transition-state theory on r2SCAN+rVV10 gives the reaction Cl* + aniline → NHPh* + HCl on HfO₂(1̄11) (monoclinic, chlorinated, terminal Cl 2.3/nm², bridging Cl 6.9/nm²) (1.31 nm² cell, gas at 10 Pa) (remark: this method missed its lab check on sticking probabilities; a lower path may exist; includes the strain of a crowded layer; the saddle may be that of another motion) a common logarithm of the net per-site reaction rate in s⁻¹ at 150 °C, competition from other reactions ignored of -12.7, a common logarithm of the net per-site reaction rate in s⁻¹ at 250 °C, competition from other reactions ignored of -10.6, a common logarithm of the net per-site reaction rate in s⁻¹ at 350 °C, competition from other reactions ignored of -9.1 and a common logarithm of the net per-site reaction rate in s⁻¹ at 450 °C, competition from other reactions ignored of -8.1.
transition-state theory on r2SCAN+rVV10 gives the reaction Si2Cl6 → Si(SiCl3)Cl2* + Cl* at a full inhibitor layer of aniline (bound by aniline → C6H6N* + ½ H2; 4.5 per nm²) on bare TiN(100) surface (1.78 nm² cell, gas at 10 Pa) (remark: not checked against measurements; from a constrained structure, not a true saddle; its electronic state is in doubt; the product can fall back, so it assumes a further step that takes 1 s; the top may be a constrained point on the way into the layer; with estimated vibrations) a common logarithm of the net per-site reaction rate in s⁻¹ at 250 °C, competition from other reactions ignored of -23.6, a common logarithm of the net per-site reaction rate in s⁻¹ at 400 °C, competition from other reactions ignored of -21.4 and a common logarithm of the net per-site reaction rate in s⁻¹ at 550 °C, competition from other reactions ignored of -20.0.